First-principles data

Ti4V3Mo4 (space group C2/m)
functional: DFT (r2SCAN)
V–Mo nearest-neighbor distance: 2.62 angstrom
Ti–Mo nearest-neighbor distance: 2.66 angstrom